{"formula": "HNEtMe adsorbed on bare CoSi2(111), ending in a Si-Co-Si trilayer", "case": "coverage 0.91 per nm², intact", "xc": "r2SCAN+rVV10", "remark": "not checked against measurements", "adsorbate binding energy E_b (more negative = stronger binding) [eV]": -1.57}
{"formula": "O at an interstitial site in amorphous In-Ga oxide (In:Ga = 1:5 at. ratio)", "case": "at a site where it rests at charge 0 as a peroxide ion, with O bonded to Ga at 1.91 Å, Ga at 2.04 Å, and O bonded to Ga at 2.08 Å, Ga at 2.21 Å", "xc": "HSE06 (relaxed in HSE06)", "remark": "a learned potential made the glass; not checked against measurements, and a related check on crystals missed; one site in one model; includes a lasting rearrangement of the glass", "(0/-1) thermodynamic transition level below the conduction band edge [eV]": 0.89, "(-1/-2) thermodynamic transition level below the conduction band edge [eV]": 1.59, "(0/-2) thermodynamic transition level above the valence band edge [eV]": 2.02, "(0/-1) thermodynamic transition level above the valence band edge [eV]": 2.37, "(-1/-2) thermodynamic transition level above the valence band edge [eV]": 1.67}
{"formula": "SiMe3F adsorbed on a free monolayer of MoS2", "case": "coverage 0.72 per nm², intact", "xc": "rev-vdW-DF2//r2SCAN+rVV10", "remark": "not checked against measurements", "adsorbate binding energy E_b (more negative = stronger binding) [eV]": -0.32}
{"formula": "electron-impact ion-pair formation from gas-phase RhCl(OH) giving Rh(OH)⁺ and Cl⁻", "xc": "B2GP-PLYP-D3(BJ)//ωB97X-D3(BJ)", "remark": "not checked against measurements; a ground state's spin is unsure", "E_th (thermochemical, 0 K) [eV]": 8.34}
{"formula": "dissociation of surface-bound cyclo[CH2CH2CH2CHCH] into cyclo[CH2CH2CHCHCH]* and H* on TaSi2(10-12) terminated by Si", "xc": "rev-vdW-DF2", "remark": "this method missed its lab check", "activation energy from the adsorbed reactant [eV]": 0.66, "transition-state energy referenced to the vapor-phase reactant [eV]": -0.37}
{"formula": "Mn-substituted polar orthorhombic HfO2 with Mn on 6.25% of cation sites and 3.12% of the O sites vacant to compensate it", "case": "stress-free, one quasi-random Hf30Mn2O62 cell, uniform polarization reversal with oxygen crossing the cation planes, through Pbcm", "xc": "r2SCAN+rVV10", "cell volume per cation at the saddle point [Å3]": 32.57, "calculated band gap (at the transition state) [eV]": 2.3}
{"formula": "orthorhombic RhZrGe", "sg": "Pnma, orthorhombic", "case": "axes b < a < c", "xc": "DFT-r2SCAN", "unit-cell parameter a [Å]": 6.627, "unit-cell edge length b [Å]": 3.999, "c-axis lattice parameter [Å]": 7.568}
{"formula": "Ir(CH2CHCH2)* → Ir* + CH2CHCH2* on the Al/Ir-terminated (110) surface of IrAl", "xc": "harmonic transition-state theory on RPBE//rev-vdW-DF2", "remark": "DFT didn't follow the whole path", "log10(k_f/s⁻¹) at 200 °C": -6.6, "log10(k_f/s⁻¹) at 300 °C": -3.2, "log10(k_f/s⁻¹) at 400 °C": -0.9, "log10 of the reverse rate constant in s⁻¹ at 300 °C, per site at unit coverages": 4.2}
{"formula": "clean molybdenum (110) versus OH-terminated amorphous TiO2 (4.1 OH/nm²)", "case": "initial uptake of MoO2Cl2 after the inhibitor butanal (100 Pa; a full layer wherever it stays), precursor at 10 Pa", "xc": "transition-state theory on r2SCAN+rVV10 (no better than guessing on published processes)", "remark": "this method missed its lab check on sticking probabilities; first steps on ideal surfaces, not a film's selectivity; one patch of a glass that a learned potential made; this approach missed its lab check on selectivity; uptake on Mo(110) is rough; uptake on TiO2 is rough", "log10 of the Mo(110)/TiO2 uptake rate ratio at 250 °C": -10.8, "log10 of the Mo(110)/TiO2 uptake rate ratio at 400 °C": -9.4, "log10 of the Mo(110)/TiO2 uptake rate ratio at 550 °C": -8.4}
{"formula": "cluster of 3 Pt atoms on adsorbate-free tetragonal W2N(001) isostructural with β-Mo2N", "case": "lowest form found, unreacted with the surface", "xc": "RPBE", "remark": "the same calculation in r2SCAN+rVV10 missed its lab check; a much lower form may have been missed; rests on an intact structure that is metastable against reacting with the surface; the surface is metastable, as it has a lower form; the flat form isn't level", "E_b = [n E_adatom/slab − E_cluster/slab − (n − 1) E_slab]/n [eV]": -0.35, "formation energy per atom relative to the bulk metal [eV]": -0.36, "E_b = (E_slab + n E_atom − E_cluster/slab)/n [eV]": 5.19}
{"formula": "wurtzite Al0.83Sc0.17N with O on 12.5% of the anion sites and compensating vacancies on 4.17% of the cation sites", "case": "stress-free, one quasi-random Al38Sc8N42O6 cell", "xc": "r2SCAN+rVV10", "cell volume divided by the number of cation sites [Å3]": 21.82, "axial ratio c/a": 1.559, "mean u parameter": 0.3907}
{"formula": "gaseous MoCl2(NCMe)", "case": "name: (acetonitrile)dichloromolybdenum", "xc": "r2SCAN-D4//ωB97X-D3(BJ)", "remark": "not checked against measurements; a ground state's spin is unsure", "adiabatic electron affinity E_ea [eV]": 1.61, "anion vertical detachment energy [eV]": 2.26}
{"formula": "a-InGaZnO4 with an OH site density of 6.9 sites/nm²", "case": "tetrakis(dimethylamido)hafnium adsorbed on a full inhibitor layer of aniline (bound by aniline + OH* → C6H6N* + H2O; 4.3 per nm²), less one molecule per cell,, 1.16 nm² cell, gas at 10 Pa", "xc": "transition-state theory on HSE06-D3(BJ)//r2SCAN+rVV10", "remark": "not checked against measurements; one patch of a glass that a learned potential made; the slab has a lower form; with estimated vibrations", "lg θ_eq for molecular adsorption at 250 °C, with no reactions considered": -6.7}
{"formula": "aqueous cleavage of the Si-H bond of Si(OSiH3)(SiH3)(OH)-H (a cluster model of silicon with oxygen) by water", "case": "3 further explicit waters, in pure water, associative path", "xc": "ωB97M-V/SMD//B3LYP-D4", "remark": "this method missed its lab check", "Gibbs free energy barrier at 25 °C (largest rise from the reactants or any preceding minimum) [kJ/mol]": 93.6, "log10 of the Eyring rate constant per bond (s⁻¹) in pure water at 25 °C": -3.6}
{"formula": "V lattice-matched in-plane to an Pt(100) substrate", "xc": "DFT-PBEsol", "remark": "the same calculation in r2SCAN+rVV10 missed its lab check on wetting; a layer relaxed to another structure in this method", "energy per atom to add ML 2, referenced to strain-free bulk metal [eV]": -0.20, "energy per atom to add ML 3, referenced to strain-free bulk metal [eV]": 0.01}
{"formula": "amorphous In-Ga-Zn-O (In:Ga:Zn = 1:1:4)", "case": "O atom (bonded to 4 Zn; 3.06 Å from the defect) at an O vacancy holding two H (charge +2; as one H on metal and a hydroxyl; the missing O was bonded to 1 Ga and 2 Zn; nearest metals Ga at 1.8 Å, Zn at 1.9 Å, Zn at 2.9 Å, Ga at 3.3 Å and Zn at 3.4 Å)", "xc": "DFT-r2SCAN", "remark": "not checked against measurements; a learned potential made the glass; without the cell's charged background, about 0.2 eV higher per unit of positive charge; with the core hole its sign may differ", "initial-state O 1s core-level shift (CLS) from the mean O binding energy in the defect-free film [eV]": 0.63, "initial-state chemical shift of the O 1s XPS binding energy from the same atom's defect-free value [eV]": 0.22}